DFT results

[WC] SnSi3 (P-3m1), Ge substituting for Si (next to 4 Si), 1 in 24 (remark: doubtful: it includes the strain energy of another functional's geometry): ΔE_sub = -0.04 eV
[PBEsol] CuSn4 (Ccce): incompressibility = 62 GPa
[PBEsol] Sc₂PCl₂I, Br at the I position (Br_I) in a sheet, 1 out of 4: cell length a = 3.685 Å, cell parameter along the b axis = 7.157 Å, thickness between the outermost atoms = 8.697 Å, average distance from the dopant site to its 3 nearest neighbors = 2.786 Å, change in the in-plane area per atom = -1.445 %
[PBE] Sc₄Se₂TeS₃, 2D slab (remark: doubtful): EA = 5.27 eV
[LDA] monoclinic Na₈Tl₂Cl₇FBr₂ (Pm, No. 6) (remark: doubtful: it includes the strain energy of another functional's geometry): formation enthalpy = -1.80 eV atom⁻¹
[PBEsol] SbVTeSe₃, 2D slab: average nearest-neighbor distance ⟨dNN⟩ = 2.558 Å, thickness between the outermost atoms = 3.409 Å, cell length a = 3.497 Å, cell parameter along the b axis = 6.864 Å, mean Se–neighbor distance (3 nearest neighbors) = 2.599 Å, mean Te–neighbor distance (3 nearest neighbors) = 2.909 Å
[PBE] monoclinic GaAlSb₂(010) slab (Cm, No. 8), 5.5 Å thick: electronic DOS in a window of about ±0.2 eV centered on the Fermi energy = 0.262 states/eV per atom
[MACE-MPA-0+D3(BJ) (machine-learned potential)] trigonal Ga₄TeSSe₂ (P3m1, No. 156): formation enthalpy = -0.53 eV atom⁻¹